Computed values

We ran DFT (r2SCAN) on orthorhombic intermetallic Cs$_3$HgSn$_4$ (Pmmn) and found that its mean Bader charge (Cs) is 0.71 e, its mean Bader charge (Hg) is -0.60 e and its mean Bader charge (Sn) is -0.38 e. When triclinic C$_8$H$_{19}$NO$_8$ (P$\bar{1}$) is calculated with r²SCAN + spin-orbit coupling, the valence spin splitting is 0.00 meV, the valence spin splitting coefficient α is 0.00 eV Å, the conduction spin splitting is 0.00 meV and the conduction spin splitting coefficient α is 0.00 eV Å. We ran DFT (r2SCAN) on Sc6CoBi2 (P-62m) and found that its interband ε2 (0.5 eV) is 35, its interband ε2 (0.75 eV) is 28, its interband ε2 (1 eV) is 25, its interband ε2 (1.25 eV) is 22, its interband ε2 (1.5 eV) is 20 and its interband ε2 (2 eV) is 16. We ran hybrid DFT (HSE06) on V2Cl3F (C2/m) and found that its sizes of the largest moments within atomic spheres (V) is 2.27 μB. When orthorhombic BaCa$_2$IrO$_5$ (barium calcium iridium oxide) (Immm) is calculated with DFT (r2SCAN), the permittivity at 633 nm (ε1) is 3.5 and the permittivity at 633 nm (ε2) is 0.15. We ran r²SCAN+U on trigonal Ba$_3$Fe$_2$HfO$_9$ (barium iron hafnium oxide) (P$\bar{3}$m1) and found that its volume is 13 Å³/atom. When tetragonal intermetallic LaHfIr$_2$Zn (I$\bar{4}$m2) is calculated with DFT (r2SCAN), the resistivity times mean free path along worst axis is 18.7 ×10⁻¹⁶ Ω m². We ran DFT (r2SCAN) on Y2AgP2O (C2/m) and found that its r2SCAN gap without the coupling is 0.11 eV. When Ca7SeBr12 (R-3) is calculated with r²SCAN+rVV10, the distance to the next valence band is 0.00 eV. We ran DFT (r2SCAN) on HoGa6 (P4/nbm) and found that its states at the Fermi level per eV per atom of its element (Ho 5d) is 0.24, its states at the Fermi level per eV per atom of its element (Ga 4s) is 0.029 and its states at the Fermi level per eV per atom of its element (Ga 4p) is 0.10. We ran DFT (r2SCAN) on Sc6Co5Pt (Cmmm) and found that its bulk modulus is 108 GPa. When SrF2 (P-62m) is calculated with DFT (r2SCAN), the distance to the next valence band is 0.00 eV. When monoclinic SrPtP$_2$ (strontium platinum phosphide) (P2/m) is calculated with DFT (r2SCAN), the wavelength (dip in reflectance) is 520 nm and the reflectance (dip in reflectance) is 36 %. When orthorhombic Hf$_3$ZrGe$_2$ (hafnium zirconium germanide) (Fmm2) is calculated with DFT (r2SCAN), the elastic constant (C11) is 266 GPa, the elastic constant (C12) is 74.1 GPa, the elastic constant (C13) is 74.4 GPa, the elastic constant (C22) is 259 GPa, the elastic constant (C23) is 84.5 GPa and the elastic constant (C33) is 249 GPa. When monoclinic K$_3$BaAc$_2$O$_6$ (potassium barium actinium oxide) (C2/m) is calculated with DFT (r2SCAN), the nearest neighbours (Ac–O) is 2.45 Å, the nearest neighbours (Ba–O) is 2.66 Å and the nearest neighbours (K–O) is 2.76 Å. We ran r²SCAN+rVV10 on monoclinic FeAgSb$_6$ (iron silver antimonide) (C2/m) and found that its field gradient Vzz (Fe) is -1.77 ×10²¹ V/m², its field gradient's asymmetry (Fe) is 0.79, its field gradient Vzz (Ag) is 1.01 ×10²¹ V/m² and its field gradient's asymmetry (Ag) is 0.82. We ran DFT (r2SCAN) on CaScAg6 (C2/m) and found that its energy of formation is -0.2 eV/atom. When tetragonal intermetallic Sm$_2$Pd$_2$In (P4/mbm) is calculated with DFT (r2SCAN), the states at the Fermi level per eV per atom of its element (Sm 5d) is 0.68, the states at the Fermi level per eV per atom of its element (Pd 4d) is 0.13, the states at the Fermi level per eV per atom of its element (In 5s) is 0.037 and the states at the Fermi level per eV per atom of its element (In 5p) is 0.63. We ran r²SCAN+rVV10 on monoclinic LiPaBr$_6$ (lithium protactinium bromide) (C2/m) and found that its effective density of valence states at 300 K is 1.9e+20 per cm³ and its distance to the next valence band is 0.09 eV. When rhombohedral intermetallic Ba$_2$CuAl (R3m) is calculated with r²SCAN+rVV10, the states at the Fermi level is 0.66 per eV per atom. When tetragonal Fr$_2$CrF$_5$ (francium chromium fluoride) (P4/mmm) is calculated with r²SCAN+U, the distance to the next valence band of its spin is 0.29 eV. We ran r²SCAN+U on triclinic TiO (titanium oxide) (P1) and found that its elastic constant (C45) is -15.4 GPa, its elastic constant (C46) is 5.0 GPa and its elastic constant (C56) is 2.6 GPa. We ran r²SCAN+U on triclinic Li$_2$CaNpCl$_8$ (lithium calcium neptunium chloride) (P$\bar{1}$) and found that its energy of formation is -2.2 eV/atom. When ZrRu3Ga2 (P4/mmm) is calculated with DFT (r2SCAN), the interband ε2 (0.5 eV) is 29, the interband ε2 (0.75 eV) is 15, the interband ε2 (1 eV) is 13, the interband ε2 (1.25 eV) is 9.5, the interband ε2 (1.5 eV) is 10 and the interband ε2 (2 eV) is 16. When KSnIO6 (P312) is calculated with DFT (r2SCAN), the distance to the next valence band is 0.00 eV. When hexagonal TiNbGe (titanium niobium germanide) (P$\bar{6}$2m) is calculated with DFT (r2SCAN), the electrons per atom (filled shells, Ti 3d) is 2.9, the band centre from the Fermi level (filled shells, Ti 3d) is -2.07 eV, the electrons per atom (filled shells, Nb 4d) is 4.4, the band centre from the Fermi level (filled shells, Nb 4d) is -2.30 eV, the electrons per atom (filled shells, Ge 4s) is 1.3 and the band centre from the Fermi level (filled shells, Ge 4s) is -9.69 eV. When U2Nb3Ge4 (Pnma) is calculated with DFT (r2SCAN), the volume is 19 Å³/atom. When C13H9NO5 (P-1) is calculated with r²SCAN+rVV10, the mean Bader basin volume (C) is 8.9 Å³, the mean Bader basin volume (H) is 6.0 Å³, the mean Bader basin volume (O) is 17.0 Å³ and the mean Bader basin volume (N) is 11.3 Å³. We ran r²SCAN + spin-orbit coupling on C15H13NO3 (P-1) and found that its valence spin splitting is 0.00 meV, its valence spin splitting coefficient α is 0.00 eV Å, its conduction spin splitting is 0.00 meV and its conduction spin splitting coefficient α is 0.00 eV Å. When K2LiNpS4 (P2/m) is calculated with DFT (r2SCAN), the electron mass (along b) is 4.3 m_e and the electron mass (at 2° from c) is 15 m_e. We ran DFT (r2SCAN) on monoclinic intermetallic BaIn$_3$Sn$_2$ (C2/m) and found that its volume is 31 Å³/atom. We ran DFT (r2SCAN) on La4O4Se3 (Amm2) and found that its bulk over shear modulus is 2.58, its longitudinal sound speed is 4.49 km/s, its transverse sound speed is 2.27 km/s, its mean sound speed is 2.55 km/s, its Debye temperature is 274 K and its minimum lattice thermal conductivity is 0.66 W/(m K).